Calculated properties

## hexagonal MoPtTe4 [P-6m2, No. 187]
rev-vdW-DF2 results
near-Fermi-level density of states (DOS, window half-width ≈ 0.2 eV): 0.422 states/eV per atom

## Ni2CuSe6 [C2/m], +1% uniaxial strain along [010]
PBEsol results
near-Fermi-level density of states (DOS, window half-width ≈ 0.2 eV): 0.557 states/eV per atom

## MoSi2-type Ti2Pd, [001] axis strained uniaxially by +1%
v2-sregTM results
near-Fermi-level density of states (DOS, window half-width ≈ 0.2 eV): 0.652 states/eV per atom
mean magnitude of the group velocity on the Fermi surface: 4.093 10⁵ m/s

## rhombohedral ordered InP0.25Sb0.75 [R3m, No. 160], [0001] axis strained uniaxially by -2.25%
PBEsol results
near-Fermi-level density of states (DOS, window half-width ≈ 0.2 eV): 0.059 states/eV per atom
strain energy: 3.822 meV/atom
longitudinal stress in uniaxial tension (+) or compression (−): -1.649 GPa